compound & space group & theory & remark & ΔH$_{mix}$ relative to Rb$_{2}$HgGeSe$_{4}$ (I-4) and Cs$_{2}$HgGeSe$_{4}$ (I-4) [meV/atom] \\
\hline
HgRbCsGeSe$_{4}$ & I-4 & DFT (PBEsol) & doubtful: the cell and its end members may not have kept one structure & 9.497 \\